At the DFT-r2SCAN level, FeNi9Ga2 (space group P4/mmm) shows a small-sphere absorption in water over the 400–700 nm range of 15 μm²/μm³ and a small-sphere absorption in water over the 700–1350 nm range of 3.1 μm²/μm³.